We ran PET-MAD-S 1.6 (machine-learned potential) on NbRhPtCu [I-4m2] and found that its atomic volume is 14.5 A^3/atom.